## 2H-tungsten disulfide, C$_{S}$, 2H polytype, at the measured lattice, charge -2, atom: S with 3 W at 2.42 to 2.43 Å and 1 C at 2.80 Å, 2.8 Å from the defect
HSE06 ΔSCF on r2SCAN geometries results
remark: such values missed their lab check, which had only other elements
core-level S 2p binding-energy shift (relative to the perfect crystal): -1.30 eV

## low quartz (silica), S$_{O}$–B$_{Si}$, charge -1, atom: S with 1 B at 2.02 Å and 1 Si at 2.04 Å, part of the defect
HSE06 ΔSCF on r2SCAN geometries results
remark: such values missed their lab check, which had only other elements
core-level S 2p binding-energy shift (relative to S on O's site at charge 0): -2.11 eV

## 2H-molybdenum disulfide [P6$_{3}$/mmc, #194], W$_{Mo}$, 2H polytype, at the measured lattice, charge 0, atom: S with 1 W at 2.40 Å and 2 Mo at 2.41 Å, 2.4 Å from the defect
HSE06 ΔSCF on r2SCAN geometries results
remark: such values missed their lab check, which had only other elements
core-level S 2p binding-energy shift (relative to the perfect crystal): 0.06 eV